Simulation summary

[DFT-r2SCAN] Be substituted at the Ru position in non-crystalline Ru50Ta50, averaged over the different sites (remark: this method missed its lab check; a learned potential made the glass; only 2 sites gave a value; sites were chosen for an easy hop of the host's atom): vacancy-mechanism activation energy referenced to Ru self-diffusion, ΔEm − Eb with Eb positive for attraction = 0.47 eV
[DFT-r2SCAN] Ge substituted at the Ru position in non-crystalline Ru37Ta37N26, averaged over the different sites (remark: not checked against measurements; a learned potential made the glass; some hops end in hardly any well; some hops differ from the host atom's; only 1 site gave a value; sites were chosen for an easy hop of the host's atom): vacancy-mechanism activation energy referenced to Ru self-diffusion, ΔEm − Eb with Eb positive for attraction = -0.60 eV
[DFT-r2SCAN] Au substituted at the Ru position in non-crystalline Ru80P20, averaged over the different sites (remark: this method missed its lab check; a learned potential made the glass; sites were chosen for an easy hop of the host's atom): vacancy-mechanism activation energy referenced to Ru self-diffusion, ΔEm − Eb with Eb positive for attraction = -0.77 eV